[r2SCAN meta-GGA] hexagonal CoNb4Se8 [P6_3/mmc]: net spin moment = 0.00 μ_B/atom